{"compound": "K2Cr2AsSe6", "space_group": "No. 12", "method": "r²SCAN+rVV10", "μ_0M_s [T]": 0.21}
{"compound": "Cs4NpF10", "space_group": "No. 87", "method": "r2SCAN", "conduction-band density-of-states effective mass [m0]": 28, "conduction band effective density of states Nc at 300 K [cm⁻³]": 3.8e+21, "ΔE to next CB (same spin) [eV]": 0.01, "hole effective mass [m0]": 50, "effective hole mass for density of states calculations [m0]": 23, "NV (300 K) [cm⁻³]": 2.7e+21}
{"compound": "Sc2ZnAl2", "space_group": "No. 12", "method": "r2SCAN", "plasma energy ħω_p [eV]": 2.32, "Fermi velocity vF (rms) [×10⁵ m/s]": 2.54, "figure of merit ρ0λ [×10⁻¹⁶ Ω m²]": 26.0, "smallest principal plasma frequency [eV]": 2.11, "ωp,max [eV]": 2.57, "ρλ product along the best axis [×10⁻¹⁶ Ω m²]": 22.2}
{"compound": "SrCu4Si2", "space_group": "No. 140", "method": "r2SCAN", "ΔHf [eV per atom]": -0.24}
{"compound": "C16H18NPS2", "space_group": "P-1", "method": "r²SCAN+rVV10", "principal EFG component Vzz at the P site [×10²¹ V/m²]": 2.15, "(Vxx − Vyy)/Vzz at the P site": 0.24, "principal EFG component Vzz at the N site [×10²¹ V/m²]": -4.84, "(Vxx − Vyy)/Vzz at the N site": 0.34, "absolute value of eQV_zz/h at the nitrogen nucleus [MHz]": 2.39, "highest NQR transition frequency for N [MHz]": 2.00}
{"compound": "GdCuW2O8", "space_group": "No. 2", "system": "155Gd Mössbauer spectroscopy", "method": "r2SCAN", "Gd isomer shift relative to the SmPd3 source [mm/s]": 0.60, "quadrupolar coupling constant at the Gd nucleus [mm/s]": -3.33, "principal EFG component Vzz at the Gd site [×10²¹ V/m²]": -7.55, "(Vxx − Vyy)/Vzz at the Gd site": 0.56}
{"compound": "Tl2MgCoF6", "space_group": "No. 225", "method": "r²SCAN+U", "conduction-band density-of-states effective mass [m0]": 23, "conduction band effective density of states Nc at 300 K [cm⁻³]": 2.8e+21, "ΔE to next CB (same spin) [eV]": 0.34, "hole effective mass [m0]": 7.6, "effective hole mass for density of states calculations [m0]": 9.4, "NV (300 K) [cm⁻³]": 7.3e+20}
{"compound": "La4CeTh3N8", "space_group": "No. 166", "method": "r2SCAN", "mean Bader atomic volume of lanthanum [Å3]": 20.7, "mean Bader atomic volume of cerium [Å3]": 18.6, "mean Bader atomic volume of thorium [Å3]": 19.6, "mean Bader atomic volume of nitrogen [Å3]": 15.7}
{"compound": "TiNbIr2", "space_group": "No. 123", "method": "r2SCAN", "B0 [GPa]": 261}
{"compound": "Sr3Zn3In2", "space_group": "Cmcm", "method": "r2SCAN", "cell volume per atom [Å3/atom]": 27.9}
{"compound": "K2NpCl6", "space_group": "No. 12", "method": "r²SCAN+U", "mean net atomic charge of K from Bader analysis [e]": 0.89, "mean net atomic charge of Np from Bader analysis [e]": 2.33, "mean net atomic charge of Cl from Bader analysis [e]": -0.69}
{"compound": "ThP4O12", "space_group": "No. 2", "method": "r²SCAN shifted to the HSE06 gap", "n(589 nm) at 42° from the b axis": 1.61, "principal index of refraction at λ = 589 nm with vibration direction 34° from c": 1.63, "refractive index at 589 nm in a direction 39° from the a axis": 1.64}
{"compound": "Ba3Zn2", "space_group": "No. 123", "method": "r2SCAN", "PDOS(EF) of barium 5d orbitals per eV per atom of Ba": 0.98, "PDOS(EF) of zinc 3d orbitals per eV per atom of Zn": 0.005}
{"compound": "YHfRh2", "space_group": "No. 123", "method": "r2SCAN", "DOS at the Fermi level (SOC included) [per eV per atom]": 0.66, "cohesive energy Ec including the spin-orbit interaction [eV per atom]": 6.06}
{"compound": "Cu3AsSe4", "space_group": "No. 121", "method": "HSE06", "calculated bandgap [eV]": 0.00, "measured": "band gap 0.88 eV (298 K)"}
{"compound": "Ti3Ni2Al3", "space_group": "No. 189", "method": "r2SCAN", "intensity reflection coefficient at 450 nm [%]": 54, "intensity reflection coefficient at 550 nm [%]": 58, "intensity reflection coefficient at 633 nm [%]": 62, "intensity reflection coefficient at 650 nm [%]": 62}